Crystal; Symmetry; Case; Functional; ¹⁷O A-tensor eigenvalue of smallest magnitude [MHz]; ¹⁷O principal hyperfine coupling constant (middle by magnitude) [MHz]; ¹⁷O principal hyperfine coupling constant (largest in magnitude) [MHz]; Core spin-polarisation contribution to A_iso(¹⁷O) [MHz]
monoclinic HfO2; P21/c, #14; technetium on the hafnium site, charge -2, spin 1/2, about C1 symmetry, nucleus: O with 2 Hf at 1.98 to 2.08 Å and 1 Tc at 2.08 Å, 2.08 Å from the atom with the most spin; hybrid DFT (HSE06); -3.19; 4.27; 6.17; 1.03
alpha-Al2O3; -; Ca_Al-Hf_Al, charge +2, spin 1, about C1 symmetry, nucleus: O with 4 Al at 1.87 to 2.20 Å and 1 O at 2.14 Å, with the most spin; hybrid DFT (HSE06); 14.7; 14.8; -114; 36.2